Calculated properties

* hexagonal BP (No. 194), sheet, layer count 3: vdW-DF-cx energy of cleavage 0.48 J/m2
* trigonal AlIn2NP2 (No. 156), (11-20)-oriented surface, t_film = 3.8 Å: DFT-PBEsol ionisation energy 5.62 eV
* cubic Ru3Cu (No. 221): DFT-PBE theoretical bandgap energy 0.00 eV
* rhombohedral Cs2O (No. 166), (11-20)-oriented surface, t_film = 6.4 Å: DFT-PBE electron affinity 1.64 eV; vs measured: Cs2O (R-3m): electron affinity 0.6 eV (n-type)
* orthorhombic SnCrO4 (No. 65), (100)-oriented surface, t_film = 9.8 Å: PBEsol+U magnetic moment per atom 0.33 μB/atom
* rhombohedral BiLiS2 (No. 166): DFT-PBE atomic volume 21.8 Å³/atom
* monoclinic W3S4Se2 (No. 8), sheet, layer count 2: rev-vdW-DF2 reciprocal of the direction-averaged inverse hole effective mass 1.251 m₀
* wurtzite CdS, (10-10)-oriented surface, t_film = 18.2 Å: DFT-PBE surface energy σ 0.32 J/m2
* tetragonal Be4CdSe5 (No. 119), (100)-oriented surface, t_film = 7.4 Å: DFT-HSE06 ionisation energy 5.70 eV
* monoclinic Nb4Ta2AsP5 (No. 8), neutral As antisite on the P site (AsP) (site 2 of 5), 36-atom host supercell, chemical potentials taken from the elemental phases: SevenNet-0 (machine-learned potential) energy of formation 0.80 eV
* monoclinic Sn2GeZnO4 (No. 6), sheet, 1 ML: r2SCAN+rVV10 average distance from each atom to its closest neighbor 2.001 angstrom, thickness between the outermost atoms 2.367 angstrom, lattice constant a 4.067 angstrom, unit-cell parameter b 6.825 angstrom
* orthorhombic Ag2SO4 (No. 70), (010)-oriented surface, t_film = 5.7 Å: DFT-r2SCAN electron affinity 4.71 eV
* rhombohedral ZnGaInO4 (No. 160), substitutional Li on the Zn site (LiZn), 1 in every 4 substituted: DFT (LDA) (remark: doubtful: it includes the strain energy of another functional's geometry) ΔE_sub 1.12 eV
* Pt2SiGe (Pmc21): DFT-PBE (remark: doubtful: it includes the strain energy of another functional's geometry) alloy formation enthalpy from the Pnma parent compounds PtSi and PtGe 14.11 meV per atom
* HfTi4S5Se5 (P3m1), As substituting for S (site 3 of 5), 20% As: r2SCAN+D3(BJ) lattice constant a 3.514 angstrom, c 29.34 angstrom, average distance from the dopant site to its 3 nearest neighbors 2.595 angstrom, relative variation of the volume per atom -0.657 %
* rhombohedral ordered Ga0.25Al0.75Sb (No. 160): DFT-PBE theoretical smallest valence-to-conduction band gap at the same k-point 0.471 eV